{"compound": "pristine C54 TiSi2(001)", "system": "surface Ti atom (bonded to 8 Si, and to Cl and P of the adsorbate; 0.1 Å above the adsorbate-free surface's top heavy atom) beside reacted PCl3 (split into P (on Si and Ti) and 3 × Cl (on Ti)), areal coverage of 0.64 per square nanometer", "method": "r²SCAN on r²SCAN+rVV10 geometries", "remark": "the thin slab distorts; the surface is metastable, as it has a lower form; other products may be lower", "ground-state QTAIM charge of Ti [e]": 1.42, "atoms-in-molecules (AIM) charge on Ti with the core vacancy present and its charge counted [e]": 1.03}